Computed values

formula, space group, theory, shear modulus (Hill average) [GPa], Young's modulus (Hill average) [GPa], highest zone-centre vibration of the computed cell [cm⁻¹]
Cs₄I₁₂Pb₃Sn, "Im3̄m, #229", PET-MAD-S 1.6 (machine-learned potential), 7.32, 18.94, 126.1